First-principles data

[a mean-field microkinetic model on r2SCAN+rVV10//rev-vdW-DF2 (worse than guessing on published processes)] thermal ALD of CuAl2 on Al-terminated θ-CuAl2(001) from [Cu(iPr-amd)]2, then Al(C2H5)3, doses: 10 Pa for 2 s then 100 Pa for 10 s, with 5 s purges, iPr-amd: N,N'-diisopropylacetamidinate (remark: this model missed its lab check; the precursor already loosens a ligand as it lands; the model has no sink for the precursor's carbon, so any that stays limits growth; saturation is unsure, as dense layers rebuild the surface; no growth of CuAl2, with solid C favoured; that may be false, as this functional puts deposition too far uphill; not yet steady): net Al growth per cycle (300 °C) = 0.14 atoms/nm², net Cu growth per cycle (300 °C) = 0.13 atoms/nm²
[a mean-field microkinetic model on rev-vdW-DF2 (worse than guessing on published processes)] thermal ALD of Al3Sc on Al/Sc-terminated Al3Sc(111) from ScI3, then AlH(CH3)2, doses: 10 Pa for 2 s then 100 Pa for 10 s, with 5 s purges (remark: this model missed its lab check; saturation is unsure, as dense layers rebuild the surface; no growth of Al3Sc, with solid Al4C3 favoured; that may be false, as this functional puts deposition too far uphill; the co-reactant alone keeps depositing its own metal; not yet steady; growth may be false, as a reactant would probably just condense): net Al growth per cycle (100 °C) = 0.80 atoms/nm², net Sc growth per cycle (100 °C) = 0.00 atoms/nm²
[a mean-field microkinetic model on rev-vdW-DF2 (worse than guessing on published processes)] thermal ALD of TiAl on the Al-terminated (110) face of γ-TiAl with TiF4 in the first half-cycle and Al(CH3)3 in the second, doses: 10 Pa for 2 s then 100 Pa for 10 s, with 5 s purges (remark: this model missed its lab check; saturation is unsure, as dense layers rebuild the surface; no growth of TiAl, with solid C favoured; that may be false, as this functional puts deposition too far uphill; not yet steady): net Al growth per cycle (400 °C) = 0.066 atoms/nm², net Ti growth per cycle (400 °C) = 0.00 atoms/nm²
[a mean-field microkinetic model on r2SCAN+rVV10//rev-vdW-DF2 (worse than guessing on published processes)] IrAl-on-IrAl(110) thermal ALD (Al/Ir-terminated starting surface, IrCl(CO)3 pulse, then AlCl3 pulse, then H2 pulse), doses: 10 Pa for 2 s then 100 Pa for 10 s then 100 Pa for 10 s, with 5 s purges (remark: this model missed its lab check; growth from the precursor alone may be false; the model has no sink for the precursor's carbon, so any that stays limits growth; saturation is unsure, as dense layers rebuild the surface; self-limited growth, off the film's composition): net Al growth per cycle (100 °C) = 0.00 atoms/nm², net Ir growth per cycle (100 °C) = 0.21 atoms/nm², net Al growth per cycle (200 °C) = 0.00 atoms/nm², net Ir growth per cycle (200 °C) = 14 atoms/nm², net Al growth per cycle (300 °C) = 0.73 atoms/nm², net Ir growth per cycle (300 °C) = 20 atoms/nm²
[a mean-field microkinetic model on r2SCAN+rVV10//rev-vdW-DF2 (worse than guessing on published processes)] thermal ALD of RuAl on Al-terminated RuAl(100) using Ru3(CO)12 and then AlH(CH3)2, doses: 10 Pa for 2 s then 100 Pa for 10 s, with 5 s purges (remark: this model missed its lab check; growth from the precursor alone may be false; the model has no sink for the precursor's carbon, so any that stays limits growth; some by-products' volatility is assumed; no growth of RuAl, with solid Al2O3 favoured; that may be false, as this functional puts deposition too far uphill; the co-reactant alone keeps depositing its own metal; not yet steady): net Al growth per cycle (300 °C) = 0.65 atoms/nm², net Ru growth per cycle (300 °C) = 0.00 atoms/nm²
[a mean-field microkinetic model on rev-vdW-DF2 (worse than guessing on published processes)] thermally activated (plasma-free) ALD of Al3Ta on Al3Ta(110) with Al termination, exposures in the order TaI5, Al(CH3)2Cl, H2, doses: 10 Pa for 2 s then 100 Pa for 10 s then 100 Pa for 10 s, with 5 s purges (remark: this model missed its lab check; growth from the precursor alone may be false; saturation is unsure, as dense layers rebuild the surface; no growth of Al3Ta, with solid TaC favoured; that may be false, as this functional puts deposition too far uphill): net Al growth per cycle (200 °C) = 0.00 atoms/nm², net Ta growth per cycle (200 °C) = 0.00 atoms/nm²
[a mean-field microkinetic model on RPBE//rev-vdW-DF2 (worse than guessing on published processes)] thermal CoAl ALD on CoAl(110) (Al/Co termination) with the pulse sequence Co(Me-amd)2 → AlI3 → H2, doses: 10 Pa for 2 s then 100 Pa for 10 s then 100 Pa for 10 s, with 5 s purges, Me-amd: N,N'-dimethylacetamidinate (remark: this model missed its lab check; the model has no sink for the precursor's carbon, so any that stays limits growth; no growth of CoAl, with solid AlN favoured; that may be false, as this functional puts deposition too far uphill; not yet steady): net Al growth per cycle (100 °C) = 0.00 atoms/nm², net Co growth per cycle (100 °C) = 0.026 atoms/nm²
[a mean-field microkinetic model on RPBE//rev-vdW-DF2 (worse than guessing on published processes)] thermal ALD of RhAl on Al/Rh-terminated RhAl(110) from [RhCl(CO)2]2, then Al(C2H5)3, doses: 10 Pa for 2 s then 100 Pa for 10 s, with 5 s purges (remark: this model missed its lab check; growth from the precursor alone may be false; the model has no sink for the precursor's carbon, so any that stays limits growth; unlimited, CVD-like growth from an endless supply of gas, off the film's composition, with solid C favoured): net Al growth per cycle (300 °C) = 0.00 atoms/nm², net Rh growth per cycle (300 °C) = 1.2 atoms/nm², net Al growth per cycle (400 °C) = 0.00 atoms/nm², net Rh growth per cycle (400 °C) = 56 atoms/nm²
[a mean-field microkinetic model on r2SCAN+rVV10//rev-vdW-DF2 (worse than guessing on published processes)] thermal ALD of NiAl on Al/Ni-terminated NiAl(110) using sequential pulses of Ni(iPr-dad)2, AlCl3 and H2, doses: 10 Pa for 2 s then 100 Pa for 10 s then 100 Pa for 10 s, with 5 s purges, iPr-dad: 1,4-diisopropyl-1,4-diazabutadiene (remark: this model missed its lab check; the model has no sink for the precursor's carbon, so any that stays limits growth; self-limited growth, off the film's composition): net Al growth per cycle (400 °C) = 0.22 atoms/nm², net Ni growth per cycle (400 °C) = 0.64 atoms/nm²
[a mean-field microkinetic model on RPBE//rev-vdW-DF2 (worse than guessing on published processes)] thermal ALD of Al3Ti on Al-terminated Al3Ti(110) from Ti(CH3)2Cp2, then Al(C2H5)3, doses: 10 Pa for 2 s then 100 Pa for 10 s, with 5 s purges (remark: this model missed its lab check; the model has no sink for the precursor's carbon, so any that stays limits growth; saturation is unsure, as dense layers rebuild the surface; no growth of Al3Ti; that may be false, as this functional puts deposition too far uphill): net Al growth per cycle (200 °C) = 0.00 atoms/nm², net Ti growth per cycle (200 °C) = 0.00 atoms/nm²